First-principles data

low-density a-InGaZnO$_{4}$ (ρ = 5.24 g/cm³), In atom (bonded to 5 O; 3.12 Å from the defect) at interstitial H (charge -1; as a hydroxyl; nearest metals Ga at 2.5 Å, In at 2.6 Å, Zn at 2.8 Å, In at 3.0 Å and In at 3.1 Å)
functional: LAK on r2SCAN geometries
remark: such values missed their lab check, which had only other elements; a learned potential made the glass; metals trap two of the electrons, and in HSE06 such forms are almost never as stable as charge +1
¹¹⁵In quadrupole coupling C_Q (eQV_zz/h): -109 MHz